First-principles data

According to DFT (r2SCAN), Na2AlSi3O9H (P-1) has an average on-site IFC (Na) of 46 N/m, an average on-site IFC (Al) of 479 N/m, an average on-site IFC (H) of 156 N/m, an average on-site IFC (Si) of 777 N/m and an average on-site IFC (O) of 364 N/m. At the DFT (r2SCAN) level, NiZr2P2 (P63/mmc) shows an average on-site IFC (Zr) of 164 N/m, an average on-site IFC (Ni) of 194 N/m and an average on-site IFC (P) of 219 N/m. According to r2SCAN+rVV10, Ca6Te5 (C2/m) has an average on-site IFC (Ca) of 59 N/m and an average on-site IFC (Te) of 76 N/m. At the DFT (r2SCAN) level, Rb3TaO4 (Pnma) shows an average on-site IFC (Rb) of 39 N/m, an average on-site IFC (Ta) of 831 N/m and an average on-site IFC (O) of 204 N/m. At the DFT (r2SCAN) level, monoclinic YLiO2 (P21/c) shows an average on-site IFC (Li) of 74 N/m, an average on-site IFC (Y) of 265 N/m and an average on-site IFC (O) of 160 N/m. At the r2SCAN+U level, Co3Mg2O8 (P63mc) shows an average on-site IFC (Mg) of 192 N/m, an average on-site IFC (Co) of 544 N/m and an average on-site IFC (O) of 265 N/m. At the r2SCAN+U level, Fe4NiMgO8 (C2/m) shows an average on-site IFC (Mg) of 189 N/m, an average on-site IFC (Ni) of 218 N/m, an average on-site IFC (Fe) of 276 N/m and an average on-site IFC (O) of 207 N/m. At the DFT (r2SCAN) level, Al3Mn4 (C2/m) shows an average on-site IFC (Mn) of 110 N/m and an average on-site IFC (Al) of 114 N/m.